The (100) surface of FeCo3Pd3 (space group Imm2) (6.6 Å film) was studied in EAM (force field), where its E_surf equals 1.94 J m-2.